Computed values

Q: What does r²SCAN+rVV10 give for PaAs(100)/BaCu$_2$O$_2$(001)?
A: The minimum distance across the interface d$_{min}$ is 2.13 Å and the interface dipole potential step ΔV is 1.63 eV.

Q: What does HSE06 give for the CdSnP$_2$(110)/ZnGeAs$_2$(110) interface (remark: not checked against measurements)?
A: The valence band offset ΔE$_v$ (positive if lower in ZnGeAs$_2$) is -0.39 eV and the conduction band offset ΔE$_c$ (positive if lower in ZnGeAs$_2$) is -0.23 eV.

Q: What does r²SCAN+rVV10 with HSE06 band edges give for Rh(001) on Na$_2$O(111) (antifluorite type)?
A: The electron injection barrier is 2.55 eV.

Task: estimate the r²SCAN+rVV10 with HSE06 band edges result for the InGaP$_2$(112) [zincblende (110)]/Ga$_2$AsP(112) [zincblende (110)] interface, fit 2 (remark: not checked against measurements).
Answer: valence band offset ΔE$_v$ (positive if lower in Ga$_2$AsP) -0.18 eV and conduction band offset ΔE$_c$ (positive if lower in Ga$_2$AsP) -0.16 eV

Task: estimate the r²SCAN+rVV10 result for monoclinic HfZrO$_4$(001)/Ni(100) (remark: this method missed its lab check).
Answer: electronic contribution to the film's out-of-plane dielectric constant 4.78

Q: What does r²SCAN with HSE06 band edges give for a largely disordered AlBe electrode on amorphous Al$_2$O$_3$, with 4.5 interfacial O atoms per nm² (remark: a learned potential made the glass; doubtful)?
A: The hole injection barrier is 5.256 eV.

Task: estimate the r²SCAN+rVV10 with HSE06 band edges result for monolayer SnS on Tl(0001) (remark: this method failed a lab check: a barrier's change between two contacts, against spectra).
Answer: electron injection barrier 0.635 eV and hole injection barrier 1.503 eV

Task: estimate the r²SCAN+rVV10 with HSE06 band edges result for the Te(10$\bar{1}$0)/PbSe(110) interface.
Answer: valence band offset ΔE$_v$ (positive if lower in PbSe) -0.34 eV

Q: What does HSE06 with spin–orbit coupling give for the junction between Mg0.1875Zn0.8125Se and Mg0.75Hg0.25S, (001) orientation, at the in-plane lattice constant of Mg0.1875Zn0.8125Se?
A: The conduction band offset ΔE$_c$ (positive if lower in Mg0.1875Zn0.8125Se) is -0.392 eV, the valence band offset ΔE$_v$ (positive if lower in Mg0.75Hg0.25S) is 0.800 eV, the calculated energy gap of Mg0.1875Zn0.8125Se is 2.486 eV and the calculated energy gap of Mg0.75Hg0.25S is 2.893 eV.

Q: What does dielectric-dependent PBE0 give for the interface between amorphous Mg$_{0.1}$Ca$_{0.9}$O and 4H-SiC (remark: a learned potential made the glass)?
A: The calculated insulator bandgap E$_g$ is 4.812 eV.

Q: What does r2SCAN give for a crystalline TaWN$_2$ electrode on amorphous HfO$_2$ (remark: a learned potential made the glass)?
A: The work function Φ of the detached electrode is 4.657 eV and the work per unit area to separate the interface without relaxation is 1.973 J/m2.

Task: estimate the r²SCAN with HSE06 band edges result for BAs(001) covered by Mg (remark: this method failed a lab check: a barrier's change between two contacts on one III–V crystal; this method failed a lab check: a barrier's change between two nitrides or other such compounds on Si or Ge).
Answer: electron injection barrier 1.43 eV and hole injection barrier 0.33 eV

Task: estimate the r²SCAN+rVV10 with HSE06 band edges result for R3m InSe(0001) on P-4m2 InGaSb2(100) [zincblende (110)].
Answer: valence band offset ΔE$_v$ (positive if lower in InGaSb$_2$) -1.18 eV and conduction band offset ΔE$_c$ (positive if lower in InGaSb$_2$) -0.17 eV

Q: What does r²SCAN+rVV10 with HSE06 band edges give for the K$_3$P(0001)/OsAs$_2$(001) interface?
A: The valence band offset ΔE$_v$ (positive if lower in OsAs$_2$) is 0.20 eV and the conduction band offset ΔE$_c$ (positive if lower in OsAs$_2$) is -0.18 eV.

Task: estimate the r²SCAN+rVV10 result for trigonal La$_2$O$_3$(0001)/Ba$_2$HfS$_4$(001).
Answer: interfacial work of separation 0.72 J/m2, minimum distance across the interface d$_{min}$ 2.58 Å and interface dipole potential step ΔV 0.29 eV

Q: What does r2SCAN give for arsenic replacing silicon at the interface between TiN(111) and Si(111) (1.95 x 10^14 cm^-2) (remark: a lone dopant may differ; an idealized interface; this method failed its lab check)?
A: The change in n-type Schottky barrier height (doped − undoped) is 0.32 eV.

Task: estimate the r2SCAN result for GaP(110) covered by Al.
Answer: specific interfacial energy 0.48 J/m2

Q: What does r²SCAN+rVV10 give for LaGa$_2$(10$\bar{1}$2)/monoclinic Ga$_2$O$_3$(100) (remark: this method failed a lab check: work of separation)?
A: The interfacial work of separation is 1.02 J/m2.

Q: What does r²SCAN+rVV10 give for AgMg(110) on TiSi(210) (FeB type)?
A: The interfacial work of separation is 1.93 J/m2, the min(W$_{sep}$, 2γ_metal) is 1.93 J/m2, the Young contact angle θ$_Y$ is 40 degrees and the interface spacing is 1.95 Å.

Q: What does r²SCAN+rVV10 give for ZrRh$_3$(100)/Sc$_2$Si$_2$O$_7$(110)?
A: The minimum distance across the interface d$_{min}$ is 2.15 Å and the interface dipole potential step ΔV is 0.69 eV.

Task: estimate the r²SCAN+rVV10 result for I4/mmm Ba2SnO4(001) on P63mc CdSe(10-10).
Answer: interfacial work of separation 0.62 J/m2, minimum distance across the interface d$_{min}$ 2.19 Å and interface dipole potential step ΔV -2.43 eV

Q: What does r²SCAN+rVV10 give for P-421c Pd4S(100) on P-4m2 InGaP2(112) [zincblende (110)]?
A: The minimum distance across the interface d$_{min}$ is 2.24 Å and the interface dipole potential step ΔV is 0.47 eV.

Task: estimate the r2SCAN result for GaN(000$\bar{1}$) covered by YS.
Answer: specific interfacial energy 0.75 J/m2

Q: What does r²SCAN+rVV10 with HSE06 band edges give for Pn-3m SiC2N4(110) on P63/mmc TlInS2(0001)?
A: The valence band offset ΔE$_v$ (positive if lower in TlInS$_2$) is -2.16 eV and the conduction band offset ΔE$_c$ (positive if lower in TlInS$_2$) is 2.62 eV.